| compound | case | theory | remark | Hf 4f7/2 relative binding energy (substrate line set to zero) [eV] | initial-state term of ΔE_B(Hf 4f7/2) relative to the substrate line [eV] | Hf 4f7/2 XPS shift due to final-state effects, measured from the substrate's own peak [eV] |
|---|---|---|---|---|---|---|
| monoclinic HfO2(-111) hydroxylated to 2.3 bridged and 2.3 terminal OH groups/nm² | surface Hf atom (bonded to 6 O, and to Cl of the adsorbate; 1.5 Å below the adsorbate-free surface's top heavy atom) beside reacted HCl (split into Cl (on Hf) and H (on O)), adsorbate coverage of 0.76 per nm² | r2SCAN ΔSCF on r2SCAN+rVV10 geometries | its lab check passed, but had no case like this; other products may be lower; less sure for a transition metal in a compound | 0.08 | 0.01 | 0.07 |